DFT results

Formula  System  Functional  Remark  Bonded Cl–W distance [Å]  Cl(adsorbate)-Ti(surface) bond distance [Å]  Height z (z = 0 at the top heavy atom of the adsorbate-free surface) [Å]
clean (100) surface of TiN  Cl atom (in Cl4W; bonded to W, and to Ti of the surface; one of 4 alike) of reacted WCl6 (split into Cl4W (on N and Ti) and 2 × Cl (on Ti)), surface concentration Γ = 0.86 nm⁻²  r²SCAN+rVV10  other products may be lower  2.42  2.47  2.4